When non-crystalline Si0.59K0.3Mg0.11O1.44 is calculated with r²SCAN with HSE06's shift (remark: a learned potential made the glass), the calculated Tauc gap is 5.77 eV and the refractive index at 633 nm is 1.496. We ran r2SCAN on a-Fe0.69Co0.14B0.11Mo0.06 (remark: a learned potential made the glass) and found that its density is 7.859 g/cm³, its mean coordination is 12.5, its mean bond length is 2.532 Å and its formation energy is 0.0985 eV/atom. When amorphous Si62Al25P13 oxide is calculated with r²SCAN with HSE06's shift (remark: a learned potential made the glass), the calculated Tauc gap is 7.08 eV and the refractive index at 633 nm is 1.478. When amorphous As50Ge20Te30 is calculated with r²SCAN+rVV10 (remark: a learned potential made the glass), the density is 5.184 g/cm³, the Young's modulus is 28.9 GPa, the mean coordination is 2.92, the mean bond length is 2.557 Å and the formation energy is 0.0915 eV/atom. We ran r²SCAN+rVV10 on non-crystalline S0.43Si0.31Se0.26 (remark: a learned potential made the glass) and found that its density is 2.437 g/cm³, its Young's modulus is 13.7 GPa, its mean coordination is 2.62, its mean bond length is 2.193 Å and its formation energy is -0.503 eV/atom. We ran a learned potential on non-crystalline S0.79Ge0.21 and found that its density is 2.269 g/cm³, its number density is 33.67 atoms/nm³ and its mean coordination is 2.426. We ran r²SCAN+rVV10 on non-crystalline S-Sb-Te (40 at.% Sb and 10 at.% Te, balance S) (remark: a learned potential made the glass) and found that its density is 4.431 g/cm³, its Young's modulus is 21.0 GPa, its mean coordination is 2.48, its mean bond length is 2.560 Å and its formation energy is -0.180 eV/atom. We ran r2SCAN on non-crystalline Hf0.58Zr0.36Si0.06O2 (remark: a learned potential made the glass) and found that its static dielectric constant is 20.2. We ran r²SCAN+rVV10 on non-crystalline Ti0.71Bi0.19W0.1O2 (remark: a learned potential made the glass) and found that its density is 5.376 g/cm³, its Young's modulus is 87.5 GPa, its mean coordination of the cations is 5.61, its mean bond length is 2.013 Å and its formation energy is -2.86 eV/atom. We ran r²SCAN+D3 on amorphous As24Ge11.5Si10Se54.5 (remark: a learned potential made the glass) and found that its formation energy is -0.162 eV/atom. When non-crystalline Sb0.44S0.39Te0.17 is calculated with r2SCAN (remark: a learned potential made the glass), the static dielectric constant is 33.5. When non-crystalline La0.54Nb0.36Y0.1O1.86 is calculated with r²SCAN+rVV10 (remark: a learned potential made the glass), the density is 5.768 g/cm³, the Young's modulus is 87.9 GPa, the mean coordination of the cations is 6.74, the mean bond length is 2.326 Å and the formation energy is -3.48 eV/atom. When non-crystalline silicon barium oxynitride (Ba/(Si+Ba) = 0.35, N/(N+O) = 0.5) is calculated with r2SCAN (remark: a learned potential made the glass), the static dielectric constant is 11.3. We ran HSE06 on non-crystalline Se0.645Sb0.24Ge0.115 (remark: a learned potential made the glass) and found that its calculated gap without tail states is 2.01 eV. We ran r²SCAN+rVV10 on non-crystalline silicon aluminum zirconium oxynitride (Al/(Si+Al+Zr) = 0.37, Zr/(Si+Al+Zr) = 0.25, N/(N+O) = 0.5) (remark: a learned potential made the glass) and found that its density is 3.697 g/cm³, its Young's modulus is 156 GPa, its mean coordination of the cations is 4.58, its mean bond length is 1.903 Å and its formation energy is -2.21 eV/atom. We ran r2SCAN on a-Fe0.36Co0.24B0.2Ta0.2 (remark: a learned potential made the glass) and found that its density is 10.51 g/cm³, its mean coordination is 12.0, its mean bond length is 2.533 Å and its formation energy is -0.0264 eV/atom. We ran r2SCAN on non-crystalline Ta0.5Ti0.3Te0.2O2.25 (remark: a learned potential made the glass) and found that its static dielectric constant is 19.3. We ran r²SCAN+rVV10 on amorphous Si52Al29P19 oxide (remark: a learned potential made the glass) and found that its density is 2.404 g/cm³, its Young's modulus is 70.0 GPa, its mean coordination of the cations is 4.05, its mean bond length is 1.649 Å and its formation energy is -2.88 eV/atom. When amorphous As33S39Se28 is calculated with r²SCAN+rVV10 (remark: a learned potential made the glass), the density is 3.519 g/cm³, the Young's modulus is 13.1 GPa, the mean coordination is 2.33, the mean bond length is 2.318 Å and the formation energy is -0.0291 eV/atom. When amorphous C65B26N9 at 3.010 g/cm³ is calculated with r²SCAN+rVV10 (remark: a learned potential made the glass), the Young's modulus is 587 GPa, the mean coordination is 3.79, the mean bond length is 1.553 Å, the formation energy is 0.329 eV/atom and the pressure is 14 GPa. When non-crystalline Se0.462S0.378Ge0.09Ga0.07 is calculated with a learned potential, the density is 3.361 g/cm³, the number density is 33.72 atoms/nm³ and the mean coordination is 2.347. When a-Co-B (20 at.% B, balance Co) is calculated with r2SCAN (remark: a learned potential made the glass), the density is 8.385 g/cm³, the mean coordination is 12.1, the mean bond length is 2.394 Å and the formation energy is 0.0409 eV/atom. When non-crystalline silicon aluminum yttrium oxynitride (Al/(Si+Al+Y) = 0.3, Y/(Si+Al+Y) = 0.08, N/(N+O) = 0.45) is calculated with r²SCAN with HSE06's shift (remark: a learned potential made the glass), the calculated Tauc gap is 4.77 eV and the refractive index at 633 nm is 1.835. We ran r2SCAN on non-crystalline As0.41Te0.39Ge0.2 (remark: a learned potential made the glass) and found that its static dielectric constant is 20.8. When non-crystalline Ta0.6Nb0.23La0.17O2.33 is calculated with r²SCAN+rVV10 (remark: a learned potential made the glass), the density is 6.579 g/cm³, the Young's modulus is 80.9 GPa, the mean coordination of the cations is 5.89, the mean bond length is 2.076 Å and the formation energy is -3.11 eV/atom. We ran a learned potential on non-crystalline S0.65Ge0.35 and found that its density is 2.664 g/cm³, its number density is 34.68 atoms/nm³ and its mean coordination is 2.686. When non-crystalline Te0.28S0.25Se0.25Ge0.22 is calculated with r2SCAN (remark: a learned potential made the glass), the static dielectric constant is 10.8. We ran r2SCAN on non-crystalline Si-Te (50 at.% Te, balance Si) (remark: a learned potential made the glass) and found that its static dielectric constant is 12.2. We ran r²SCAN+rVV10 on non-crystalline Hf0.75Lu0.16Al0.09O1.88 (remark: a learned potential made the glass) and found that its density is 9.053 g/cm³, its Young's modulus is 149 GPa, its mean coordination of the cations is 6.24, its mean bond length is 2.110 Å and its formation energy is -3.70 eV/atom. We ran r2SCAN on non-crystalline Si0.69La0.21Al0.1O1.85 (remark: a learned potential made the glass) and found that its static dielectric constant is 7.95. We ran r²SCAN+rVV10 on non-crystalline Hf0.64Lu0.36O1.82 (remark: a learned potential made the glass) and found that its density is 9.459 g/cm³, its Young's modulus is 139 GPa, its mean coordination of the cations is 6.43, its mean bond length is 2.163 Å and its formation energy is -3.75 eV/atom. We ran HSE06 on non-crystalline S0.42Ge0.4Si0.18 (remark: a learned potential made the glass) and found that its calculated gap without tail states is 1.91 eV.